Calculated properties

## Ti at the Σ11 (332)[1-10] symmetric tilt grain boundary in fcc Cu, substituting for Cu, 0.83 solute atoms per nm²
r2SCAN results
nearest-neighbor Ti-Cu distance (shortest): 2.54 Å
Bader charge of the Ti solute: 1.41 e
dilation normal to the GB plane relative to the clean GB: 0.03 Å